First-principles data

Calculations on a Si atom (bonded to 3 O at 1.60 to 1.65 Å and 1 Si at 2.37 Å; bonded to the added O; 0.6 Å into the Si from the interface) at a regular Si-Si bond with added H and OH (charge 0; 0.6 Å into the Si from the interface) in a stack of SiO2/Si(001) stack (structure 2) with PBEsol ΔSCF on HSE06 geometries (remark: atoms' shifts narrowly missed their lab check; one small model of the interface; the frozen core made Si's shifts 12% too large in test molecules) yield a ΔBE(Si 2p) vs. the interior mean of defect-free Si of 2.10 eV, a ΔE_init(Si 2p) relative to the mean binding energy inside the defect-free Si of 0.99 eV and a core-hole relaxation contribution to the Si 2p photoelectron binding-energy shift, with zero at the mean line inside the defect-free silicon of 1.11 eV.
With PBEsol ΔSCF on HSE06 geometries, we obtain for a Si atom (bonded to 3 O at 1.63 to 1.64 Å and 1 Si at 2.46 Å; 1.4 Å from the defect's centre; 3.8 Å into the amorphous SiO2 from the interface) at an O vacancy (charge 0; 4.0 Å into the amorphous SiO2 from the interface) in a stack of SiO2 film on (11-20)-oriented 4H-SiC (remark: atoms' shifts narrowly missed their lab check; one small model of the interface; the frozen core made Si's shifts 12% too large in test molecules) a Si 2p chemical shift relative to the same atom in the absence of the defect of -0.55 eV, a Si 2p core-level shift in the initial-state approximation, with respect to the same atom in the absence of the defect of -0.08 eV and a final-state (screening) contribution to the Si 2p binding energy shift relative to the same atom in the defect-free structure of -0.47 eV.
With PBEsol ΔSCF on r2SCAN geometries, we obtain for N on Si's site next to interstitial C in diamond cubic Si (Fd-3m) (charge -1, atom: Si with 1 N at 1.76 Å, 1 C at 1.94 Å and 2 Si at 2.38 to 2.65 Å, 1.8 Å from the defect) (remark: such values missed their lab check; one k-point can split like atoms by about 0.3 eV; the frozen core may make Si's shifts 10 to 20% too large) a Si 2p BE shift vs. pristine crystal of -0.10 eV.
Calculations on a Si atom (bonded to 1 O at 1.67 Å and 2 Si at 2.39 to 2.40 Å; 1.4 Å from the defect's centre; 0.6 Å into the Si0.75Ge0.25 from the interface) at an O vacancy (charge 0; 0.2 Å into the Si0.75Ge0.25 from the interface) in a stack of SiO2 on Si0.75Ge0.25(001) pseudomorphic to Si with PBEsol ΔSCF on HSE06 geometries (remark: atoms' shifts narrowly missed their lab check; one small model of the interface; the alloy is an ordered stand-in; the frozen core made Si's shifts 12% too large in test molecules) yield a Si 2p chemical shift relative to the same atom in the absence of the defect of -0.64 eV, a Si 2p core-level shift in the initial-state approximation, with respect to the same atom in the absence of the defect of -0.09 eV and a final-state (screening) contribution to the Si 2p binding energy shift relative to the same atom in the defect-free structure of -0.55 eV.